DFT (r2SCAN) predicts that Ti$_{2}$AlC (space group P6$_{3}$/mmc, No. 194) (Mₙ₊₁AXₙ structure, (0001) plane sheared along [2$\bar{1}$$\bar{1}$0], remaining stresses relaxed to zero) has a separation of the titanium–aluminum neighbours most extended by the load when sheared to 0% strain of 2.885 angstrom, a separation of the titanium–aluminum neighbours most extended by the load when sheared to 1.4% strain of 2.908 angstrom, a separation of the titanium–aluminum neighbours most extended by the load when sheared to 3.5% strain of 2.948 angstrom, a separation of the titanium–aluminum neighbours most extended by the load when sheared to 7% strain of 3.025 angstrom, a separation of the titanium–aluminum neighbours most extended by the load when sheared to 10.5% strain of 3.117 angstrom and a separation of the titanium–aluminum neighbours most extended by the load when sheared to 12.2% strain of 3.169 angstrom.